DFT results

Task: estimate the PBE0@PBE result for a (110)-oriented Al3N2P surface (Cmc21, orthorhombic) (10.1 Å film).
Answer: E_vac − E_VBM 6.58 eV

Q: What does HSE06@PBE give for a (110)-oriented cubic AlAs surface (8.1 Å film)?
A: The E_vac − E_VBM is 5.77 eV.
In experiments on AlAs (F-43m), the ionisation energy is 6 eV.

Q: What does PBE give for the (11-20) surface of InGaAl3As5 (R3m) (4.1 Å film)?
A: The E_vac − E_VBM is 5.43 eV.

Q: What does vdW-DF-C09 give for a neutral vacant Cl site (Va_{Cl}) in a sheet of ClCrO (24-atom cell) (remark: doubtful)?
A: The E_vac − E_VBM is 5.42 eV.

Q: What does HSE06 give for an atomically thin sheet of Mo2S4Te2W?
A: The E_vac − E_VBM is 5.57 eV.

Task: estimate the r2SCAN result for the (100) surface of tetragonal LaOCl (P4/nmm) (10.3 Å film).
Answer: E_vac − E_VBM 5.77 eV

Task: estimate the PBEsol result for a (100)-oriented AlAs2In2N surface (Imm2, orthorhombic) (7.7 Å film).
Answer: E_vac − E_VBM 4.76 eV

Q: What does optB88-vdW give for a (11-20)-oriented Al3As2P surface (P3m1, trigonal) (8.0 Å film)?
A: The E_vac − E_VBM is 5.74 eV.

Q: What does AM05 give for a (110)-oriented cubic Na3Sb surface (5.3 Å film)?
A: The E_vac − E_VBM is 2.42 eV.
Measurements on Na3Sb (P63/mmc) find an ionisation energy of 3.1 eV (film, effective photoemission threshold of photocathode).

Task: estimate the r2SCAN+D3(BJ) result for an atomically thin sheet of GaIn5Se6 (Cm, monoclinic) (1 layer) (remark: doubtful).
Answer: E_vac − E_VBM 6.12 eV

Task: estimate the PBE result for the (11-20) surface of In3Ga2P2As3 (R3m) (6.3 Å film).
Answer: E_vac − E_VBM 5.10 eV

Q: What does PBEsol give for a (110)-oriented Ge2N2O surface (Cmc21, orthorhombic) (14.8 Å film)?
A: The E_vac − E_VBM is 6.62 eV.